Simulation summary

At the r²SCAN level, SnTh2Po in P6_3/mmc shows an energy of formation of -0.8 eV per atom.